Calculated properties

According to HSE06, Pt3Au2 (space group P-3m1) (+1% biaxial strain in the (11-20) plane) has a calculated band gap of 0.0 eV.
According to r²SCAN, Ta₈Pd (space group I4/mmm) (P = 3 GPa) has a volume of 17 Å³ per atom.